Simulation summary

[vdW-DF2] VN2F4 (space group P-1): largest atomic spin magnetic moment = 0.976 Bohr magnetons
[r²SCAN] VRb2Cl3F (space group Immm), uniaxially strained by +2.4% along [001] (remark: not the ground state): largest atomic spin magnetic moment = 2.407 Bohr magnetons, elastic strain energy = 1.986 meV per atom, tension-positive uniaxial stress = 0.993 GPa
[LDA+U] CuSiO3 (space group Pmma), uniaxially strained by +3% along [010] (remark: not the ground state): largest atomic spin magnetic moment = 0.701 Bohr magnetons
[r²SCAN] AlCrF6 (space group R-3): largest atomic spin magnetic moment = 2.554 Bohr magnetons
[LDA+U+SOC] MnLiCsTe2 (space group I-4m2), (001) in-plane biaxial strain of -0.8% (remark: not the ground state): largest atomic spin magnetic moment = 4.519 Bohr magnetons, magnitude of the largest atomic orbital magnetic moment = 0.018 Bohr magnetons
[SCAN] SnRhMnTi (space group F-43m), constrained to the TiMnRhGe lattice: largest atomic spin magnetic moment = 0.000 Bohr magnetons
[HSE] RuAlCl6 (space group R-3m), +1% uniaxial strain along [0001] (remark: not the ground state): largest atomic spin magnetic moment = 0.871 Bohr magnetons
[HSE06+D3(BJ)] VHfI6 (space group C2/m), (0001) in-plane biaxial strain of +1.5%: largest atomic spin magnetic moment = 2.580 Bohr magnetons
[DFT-LDA] ilmenite-type MnNaCl3, (11-20) in-plane biaxial strain of +1.5%: largest atomic spin magnetic moment = 4.607 Bohr magnetons
[r²SCAN] spinel Ni2GeO4: largest atomic spin magnetic moment = 1.677 Bohr magnetons; vs measured: ordered moment 2.2 μB (cubic, for Ni, 4.2 K)
[r²SCAN] CuAcSO6 (space group P312): largest atomic spin magnetic moment = 0.968 Bohr magnetons
[r2SCAN+SOC] NiS2 (space group Pa-3), constrained to the AgS2 lattice: largest atomic spin magnetic moment = 1.506 Bohr magnetons, magnitude of the largest atomic orbital magnetic moment = 0.087 Bohr magnetons; vs measured: unstrained NiS2 (phase not stated): ordered moment 1.17 μB (for Ni, antiferromagnetic phase)